Calculated properties

[r2SCAN-D4//ωB97X-D3(BJ)] removal of one fluorine atom from an isolated ScFCl2 molecule to leave ScCl2 (remark: not checked against measurements): bond dissociation energy at 0 K = 6.84 eV